Computed values

Compound & Symmetry & System & Functional & Remark & Result \\
\hline
diamond cubic Si & Fd-3m & Se on Si's site next to a vacancy of Si, charge 0, spin 1, about C3v symmetry, nucleus: Si with 4 Si at 2.36 to 2.37 Å, 3.99 Å from the atom with the most spin, mean of 6 alike & PBEsol on HSE06 geometries & the ground state is unsure & net spin within the atom's Voronoi cell 0.030 electrons \\
β-Si3N4 & P63/m & Zr on Si's site, charge -1, spin 1/2, about Cs symmetry, nucleus: Si with 4 N at 1.67 to 1.76 Å, 2.93 Å from the atom with the most spin, mean of 2 alike & DFT-HSE06 & - & net spin within the atom's Voronoi cell 0.075 electrons; local p-channel spin population (PAW-sphere projection) 0.009 electrons; atomic d spin population ρd (PAW sphere) 0.014 electrons \\
4H-silicon carbide & P6_3mc & Si monovacancy adjacent to substitutional P on the Si site (VSi–PSi), 4H polytype, charge 0, spin 3/2, on the hexagonal site of Si and the quasi-cubic site of Si, about Cs symmetry, nucleus: C with 1 P at 1.75 Å and 2 Si at 1.86 Å, 3.4 Å from the atom with the most spin & r2SCAN on HSE06 geometries & - & net spin within the atom's Voronoi cell 0.394 electrons \\
HfZrO4 & Pc & N on O's site next to a vacancy of O, polar orthorhombic phase, Hf and Zr in alternate (001) planes, charge 0, spin 1/2, on the O site with 1 Hf and 2 Zr at a mean 2.11 Å and the O site with 2 Hf and 2 Zr at a mean 2.19 Å, about C1 symmetry, nucleus: Hf with 5 O at 2.08 to 2.19 Å and 1 N at 2.13 Å, 3.93 Å from the atom with the most spin & DFT-HSE06 & - & net spin within the atom's Voronoi cell 0.157 electrons; Ns↑ − Ns↓ in the atom's PAW sphere 0.002 electrons; local p-channel spin population (PAW-sphere projection) 0.004 electrons; atomic d spin population ρd (PAW sphere) 0.059 electrons \\
monoclinic hafnium oxide & P2_1/c & O monovacancy (VO), charge -2, spin 1, on the O site with 4 Hf at a mean 2.20 Å, about C1 symmetry, nucleus: Hf with 6 O at 2.05 to 2.29 Å, 3.3 Å from the atom with the most spin & PBEsol on HSE06 geometries & the ground state is unsure & net spin within the atom's Voronoi cell 0.271 electrons \\
low quartz (silica) & - & C at an interstitial site (C_i), charge -1, spin 1/2, about C1 symmetry, nucleus: Si with 5 O at 1.64 to 1.84 Å, 3.01 Å from the atom with the most spin & DFT-HSE06 & - & net spin within the atom's Voronoi cell 0.014 electrons; Ns↑ − Ns↓ in the atom's PAW sphere 0.004 electrons; local p-channel spin population (PAW-sphere projection) 0.007 electrons; atomic d spin population ρd (PAW sphere) 0.003 electrons \\
zincblende gallium phosphide & F-43m & P interstitial (P_i), charge 0, spin 1/2, about Cs symmetry, nucleus: P with 4 Ga at 2.32 to 2.36 Å, 3.79 Å from the atom with the most spin, mean of 2 alike & r2SCAN on HSE06 geometries & - & net spin within the atom's Voronoi cell 0.017 electrons \\
zinc-blende GaAs & F-43m & vacancy of Ga, charge -2, spin 1/2, about C3v symmetry, nucleus: Ga with 4 As at 2.43 to 2.48 Å, 4.61 Å from the atom with the most spin, mean of 6 alike & PBEsol on HSE06 geometries & sensitive to the k-mesh & net spin within the atom's Voronoi cell 0.001 electrons \\
wurtzite ZnO & P63mc & Cu on Zn's site next to a vacancy of O, charge +2, spin 1/2, about Cs symmetry, nucleus: Cu with 3 O at 1.85 to 1.89 Å, part of the defect and with the most spin & DFT-HSE06 & - & net spin within the atom's Voronoi cell 0.732 electrons; Ns↑ − Ns↓ in the atom's PAW sphere 0.006 electrons; local p-channel spin population (PAW-sphere projection) 0.010 electrons; atomic d spin population ρd (PAW sphere) 0.713 electrons \\
C (carbon) & Fd-3m & substitutional F impurity (FC), charge 0, spin 3/2, about C3v symmetry, nucleus: C with 4 C at 1.53 to 1.55 Å, 2.31 Å from the atom with the most spin, mean of 3 alike & r2SCAN on HSE06 geometries & a state with opposed spins is lower; not HSE06's ground state & net spin within the atom's Voronoi cell 0.047 electrons \\
hafnon (hafnium silicate) & - & Hf monovacancy (VHf), charge +1, spin 1/2, about C1 symmetry, nucleus: Si with 4 O at 1.62 to 1.63 Å, 3.43 Å from the atom with the most spin & PBEsol on HSE06 geometries & the state is in doubt & net spin within the atom's Voronoi cell 0.000 electrons \\
cassiterite (tin dioxide) & - & substitutional N on the O site (NO), charge +1, spin 1, about Cs symmetry, nucleus: Sn with 5 O at 1.99 to 2.06 Å and 1 N at 2.43 Å, 2.43 Å from the atom with the most spin & DD-PBE0 on HSE06 geometries & this charge is never the stable one & net spin within the atom's Voronoi cell 0.007 electrons \\
zincblende SiGe & - & C at an interstitial site (C_i), an ordered alloy, charge +1, spin 1/2, about C2v symmetry, nucleus: C with 2 Si at 1.84 Å and 1 Ge at 1.88 Å, part of the defect and with the most spin & PBEsol on HSE06 geometries & sensitive to the k-mesh & net spin within the atom's Voronoi cell 0.200 electrons \\
Si2N2O (disilicon dinitride oxide) & Cmc2_1 & H at an interstitial site adjacent to substitutional P on the Si site (H_i–P_Si), charge -1, spin 1/2, about C1 symmetry, nucleus: Si with 3 N at 1.64 to 1.75 Å and 1 O at 1.65 Å, 4.1 Å from the atom with the most spin & DD-PBE0 on HSE06 geometries & this charge is never the stable one & net spin within the atom's Voronoi cell 0.008 electrons \\
wurtzite gallium nitride & - & Ga monovacancy adjacent to substitutional Si on the Ga site (VGa–SiGa), charge -1, spin 1/2, about C1 symmetry, nucleus: Si with 4 N at 1.69 to 1.81 Å, part of the defect, 5.15 Å from the atom with the most spin & DFT-HSE06 & - & net spin within the atom's Voronoi cell 0.000 electrons \\
germanium-I & - & vacancy adjacent to the vacancy (VGe–VGe), at the measured lattice, charge -1, spin 1/2, about Cs symmetry, nucleus: Ge with 4 Ge at 2.45 to 2.50 Å, 4.48 Å from the atom with the most spin, mean of 2 alike & r2SCAN on HSE06 geometries & this charge is never the stable one; may be spin-contaminated & net spin within the atom's Voronoi cell 0.017 electrons \\
anatase titanium dioxide & I4_1/amd & substitutional Fe on the Ti site (FeTi), charge 0, spin 2, about D2d symmetry, nucleus: Ti with 6 O at 1.88 to 2.01 Å, 3.04 Å from the atom with the most spin, mean of 4 alike & PBEsol on HSE06 geometries & - & net spin within the atom's Voronoi cell 0.013 electrons \\
monoclinic ZrO2 & P21/c & C on O's site next to interstitial H, charge 0, spin 1/2, on the O site with 3 Zr at a mean 2.09 Å, about C1 symmetry, nucleus: Zr with 6 O at 2.10 to 2.24 Å, 1 C at 2.21 Å and 1 H at 2.25 Å, 2.21 Å from the atom with the most spin & r2SCAN on HSE06 geometries & this charge is never the stable one & net spin within the atom's Voronoi cell 0.013 electrons \\
InGaZnO4 & P2/m & Cr on Ga's site, Ga and Zn ordered in rows, charge +1, spin 1, about Cs symmetry, nucleus: In with 6 O at 2.14 to 2.23 Å, 3.61 Å from the atom with the most spin, mean of 2 alike & DD-PBE0 on HSE06 geometries & - & net spin within the atom's Voronoi cell 0.003 electrons \\
hexagonal La2O3 & P-3m1 & interstitial O, charge -1, spin 1/2, about C2h symmetry, nucleus: La with 7 O at 2.35 to 2.72 Å, 4.82 Å from the atom with the most spin, mean of 2 alike & DFT-HSE06 & this charge is never the stable one & net spin within the atom's Voronoi cell 0.006 electrons; Ns↑ − Ns↓ in the atom's PAW sphere 0.001 electrons; local p-channel spin population (PAW-sphere projection) 0.003 electrons; atomic d spin population ρd (PAW sphere) 0.002 electrons; f component of the site's PAW-sphere spin magnetisation 0.001 electrons \\
bixbyite yttrium oxide & - & Y monovacancy (VY), charge -2, spin 1/2, on the Y site with 6 O at a mean 2.28 Å, about C1 symmetry, nucleus: Y with 6 O at 2.20 to 2.37 Å, 2.29 Å from the atom with the most spin & PBEsol on HSE06 geometries & this charge is never the stable one & net spin within the atom's Voronoi cell -0.010 electrons \\